Computed values

- pristine (110) facet of Mo, ordered monolayer of the phosphonic acid C11H23O3P (R-PO(OH)2 → RPO3H* + ½ H2, R = undec-10-enyl), packing density 4.77 molecules/nm², 1 per supercell: rev-vdW-DF2 (remark: not checked against measurements) SAM formation energy per molecule vs the unfunctionalized surface and gas-phase precursor (negative if exothermic) -3.70 eV, grafting energy per unit area from the vapour onto the ungrafted surface (negative = favourable) -17.6 eV/nm², substrate work function before coating 4.83 eV
- copper dialuminide (CuAl2) in I4/mcm, No. 140, unsupported (110) film with a thickness of 1.84 nm, made, atomic layers: 17, termination: Al on both faces, as-cut spacing to next Al layer: 1.35 Å, adsorbate: ordered F on top face, coverage: 4.9 atoms/nm²: DFT-r2SCAN (remark: this method missed its lab check on elements' work functions) WF (avg. of top and bottom faces) 4.35 eV